With ωB97M-V//r2SCAN+rVV10, we obtain for the reaction C2H3O2* + H2O → AcOH + OH* at a full inhibitor layer of acetic acid (bound by AcOH + OH* → C2H3O2* + H2O; 0.7 per nm²) on methylated amorphous SiO2 (a model of SiOCH), with 2.8 Si-CH3 and 1.4 OH per nm² (1.45 nm² cell) (remark: r2SCAN+rVV10 missed its lab check on layers' densities and losses; one patch of a glass that a learned potential made; the slab may have a lower form) a surface reaction barrier starting from the adsorbed state of 0.59 eV, a transition-state energy referenced to the reactants at infinite separation of 0.10 eV, a ΔE$_{rxn}$ (separated reactants → adsorbed products) of -0.48 eV, an E(separated products) − E(separated reactants) of 0.04 eV and a by-product desorption energy of 0.52 eV. Calculations on the etch step (*Si)GeH(OH)2 → *Si(OH) + GeH(OH)(g) (GeH(OH) leaving) on Si(111), with one H on each top Si atom (1.15 nm² cell) with HSE06-D3(BJ)//r2SCAN+rVV10 with a CCSD(T) cluster correction (remark: r2SCAN+rVV10 missed its lab check on barriers) yield an activation energy barrier of 1.33 eV and an overall activation barrier including desorption (largest uphill energy difference from any state to a later one) of 1.33 eV.